{"compound": "V3TaTi2C4", "space_group": "P-3m1", "system": "at 16 GPa", "method": "AM05", "density of states within about 0.2 eV of the Fermi level [states/eV per atom]": 0.595, "spin polarisation near the Fermi level [%]": 8.02, "largest spin moment on one atom [μB]": 0.457}
{"compound": "Ir5Zn3", "space_group": "Cmmm", "method": "vdW-DF2", "density of states within about 0.2 eV of the Fermi level [states/eV per atom]": 1.159}